At the r2SCAN level, ordered Mg1.5Zn0.5In (P4/mmm) shows an electronic density of states near the Fermi level (within about 0.2 eV) of 0.376 states/eV per atom.